Q: What does rVV10 give for C<sub>3</sub>H<sub>3</sub>BrN<sub>2</sub>O<sub>3</sub> in P2<sub>1</sub>/m (+0.5% biaxial strain in the (001) plane)?
A: The strain energy per atom is 0.042 meV per atom and the average in-plane stress (tensile positive) is 0.093 GPa.

Q: What does CHGNet 0.3.0 (machine-learned potential) give for Cu4Ag2Al9 in C2/m (+1.5% uniaxial strain along [010])?
A: The strain energy per atom is 0.613 meV per atom and the tension-positive uniaxial stress is 0.851 GPa.

Task: estimate the PET-OMat-S (machine-learned potential) result for YGe<sub>2</sub> in I4<sub>1</sub>/amd (+2% biaxial strain in the (001) plane).
Answer: strain energy per atom 6.820 meV per atom and average in-plane stress (tensile positive) 2.335 GPa

Task: estimate the EAM (force field) result for nickel trialuminide in Pmmm (-2.4% biaxial strain in the (010) plane).
Answer: strain energy per atom 6.773 meV per atom and average in-plane stress (tensile positive) -3.736 GPa

Task: estimate the LAK result for NbRuFeIn in F-43m (+1.5% biaxial strain in the (001) plane).
Answer: strain energy per atom 7.011 meV per atom and average in-plane stress (tensile positive) 4.769 GPa

Task: estimate the PET-OMat-S (machine-learned potential) result for chalcopyrite silver aluminum diselenide (-1.6% uniaxial strain along [110]).
Answer: strain energy per atom 1.026 meV per atom and tension-positive uniaxial stress -0.851 GPa

Task: estimate the PET-OMat-S (machine-learned potential) result for Ag<sub>2</sub>HgGeSe<sub>4</sub> in Pmn2<sub>1</sub> (+2% biaxial strain in the (001) plane).
Answer: strain energy per atom 4.852 meV per atom and average in-plane stress (tensile positive) 1.400 GPa

Q: What does Stillinger-Weber (force field) give for Cd<sub>2</sub>Zn<sub>3</sub>S<sub>2</sub>Te<sub>3</sub> in R3m (+2% biaxial strain in the (0001) plane, other dimensions held)?
A: The strain energy per atom is 9.217 meV per atom and the average in-plane stress (tensile positive) is 2.587 GPa.

Q: What does PET-OMAD-S (machine-learned potential) give for calcium acetylide in I4/mmm (-3.6% biaxial strain in the (110) plane, other dimensions held)?
A: The strain energy per atom is 28.42 meV per atom and the average in-plane stress (tensile positive) is -9.055 GPa.

Task: estimate the PET-MAD-S 1.6 (machine-learned potential) result for ordered AlAs<sub>0.8</sub>Sb<sub>0.2</sub> in Imm2 (+3.6% biaxial strain in the (001) plane, other dimensions held).
Answer: strain energy per atom 26.16 meV per atom and average in-plane stress (tensile positive) 4.511 GPa

Q: What does rMS-RPBEl give for CrPd<sub>3</sub> in I4/mmm (-2.4% biaxial strain in the (001) plane) (remark: doubtful)?
A: The strain energy per atom is 9.676 meV per atom and the average in-plane stress (tensile positive) is -4.781 GPa.

Q: What does PET-MAD-S 1.6 (machine-learned potential) give for Cs<sub>4</sub>CdSc<sub>2</sub>Cl<sub>12</sub> in R-3m (+2.25% shear strain between [11-20] and [1-100])?
A: The strain energy per atom is 0.644 meV per atom and the shear stress is 0.301 GPa.

Q: What does r2SCAN+D3(BJ) give for SnPt<sub>2</sub>S<sub>2</sub>Se<sub>4</sub> in P3m1 (+2.4% uniaxial strain along [1-100], other dimensions held)?
A: The strain energy per atom is 5.838 meV per atom and the tension-positive uniaxial stress is 3.597 GPa.

Q: What does MACE-MPA-0 (machine-learned potential) give for B1 hafnium mononitride (+2.4% uniaxial strain along [111])?
A: The strain energy per atom is 5.438 meV per atom and the tension-positive uniaxial stress is 6.058 GPa.

Task: estimate the CHGNet 0.3.0 (machine-learned potential) result for Zr5WZn2 in I4/mmm (-3% biaxial strain in the (110) plane).
Answer: strain energy per atom 6.380 meV per atom and average in-plane stress (tensile positive) -1.500 GPa

Q: What does PET-OMat-S (machine-learned potential) give for RuAgCu<sub>2</sub> in P2/m (+1.2% biaxial strain in the (001) plane)?
A: The strain energy per atom is 3.897 meV per atom and the average in-plane stress (tensile positive) is 3.615 GPa.

Q: What does GGA-PBEsol give for gupeiite (triiron silicide) (-4.5% uniaxial strain along [111], other dimensions held) (remark: doubtful)?
A: The strain energy per atom is 34.83 meV per atom.

Q: What does EAM (force field) give for Fe<sub>5</sub>Co<sub>2</sub>Ni<sub>5</sub> in C2/m (+2.25% shear strain between [010] and [001])?
A: The strain energy per atom is 1.794 meV per atom and the shear stress is 2.270 GPa.

Q: What does MACE-MPA-0 (machine-learned potential) give for La<sub>3</sub>Pd<sub>2</sub>Ge<sub>4</sub> in C2/m (-0.5% uniaxial strain along [010])?
A: The strain energy per atom is 0.156 meV per atom and the tension-positive uniaxial stress is -0.421 GPa.

Q: What does PET-OMat-S (machine-learned potential) give for CsAgS<sub>3</sub> in C2/c (-1% biaxial strain in the (001) plane)?
A: The strain energy per atom is 0.291 meV per atom and the average in-plane stress (tensile positive) is -0.152 GPa.

Task: estimate the r²SCAN result for Rb<sub>3</sub>Cs<sub>3</sub>Cd<sub>6</sub>AsP<sub>5</sub> in P31m (-2.25% uniaxial strain along [1-100]).
Answer: strain energy per atom 3.997 meV per atom and tension-positive uniaxial stress -1.715 GPa

Task: estimate the GGA-PBEsol result for Fe<sub>3</sub>CoPt<sub>2</sub> in P2/m (-2.4% biaxial strain in the (010) plane) (remark: doubtful).
Answer: strain energy per atom 18.09 meV per atom

Task: estimate the r²SCAN result for Cd4HgZnTe6 in P3m1 (+3% uniaxial strain along [0001], other dimensions held).
Answer: strain energy per atom 6.602 meV per atom and tension-positive uniaxial stress 2.162 GPa

Task: estimate the MACE-MPA-0 (machine-learned potential) result for Pd2Pt7AuAg in Cm (+1% biaxial strain in the (010) plane).
Answer: strain energy per atom 1.304 meV per atom and average in-plane stress (tensile positive) 1.269 GPa

Task: estimate the PET-OMat-S (machine-learned potential) result for 2H-germanium carbide (-0.75% biaxial strain in the (0001) plane).
Answer: strain energy per atom 1.931 meV per atom and average in-plane stress (tensile positive) -3.421 GPa

Task: estimate the SevenNet-0 (machine-learned potential) result for Ir<sub>4</sub>CoAl<sub>5</sub> in P4/mmm (+1.2% biaxial strain in the (001) plane).
Answer: strain energy per atom 0.688 meV per atom and average in-plane stress (tensile positive) 0.728 GPa

Task: estimate the DFT-LDA result for PbSn<sub>2</sub>Mg<sub>2</sub>Te<sub>5</sub> in I4mm (+1% uniaxial strain along [110]).
Answer: strain energy per atom 1.150 meV per atom and tension-positive uniaxial stress 1.225 GPa

Q: What does r²SCAN give for Sn<sub>2</sub>GeSeTe<sub>2</sub> in P3m1 (-3% biaxial strain in the (0001) plane, other dimensions held)?
A: The strain energy per atom is 18.35 meV per atom and the average in-plane stress (tensile positive) is -3.410 GPa.

Q: What does r²SCAN give for Cu3CS4 in I-42m (+1% uniaxial strain along [001])?
A: The strain energy per atom is 0.400 meV per atom and the tension-positive uniaxial stress is 0.766 GPa.

Q: What does AM05 give for stannite Cu2CdSnSe4 in I-42m (+6.75% shear strain between [100] and [001])?
A: The strain energy per atom is 9.958 meV per atom and the shear stress is 1.902 GPa.

Task: estimate the SevenNet-l3i5 (machine-learned potential) result for scheelite-type ScVO4 in I41/a (+1% biaxial strain in the (001) plane, other dimensions held).
Answer: strain energy per atom 2.757 meV per atom and average in-plane stress (tensile positive) 3.982 GPa

Task: estimate the r2SCAN+rVV10 result for ScSb3Se6 in R-3m (+1% biaxial strain in the (0001) plane).
Answer: strain energy per atom 1.648 meV per atom and average in-plane stress (tensile positive) 1.016 GPa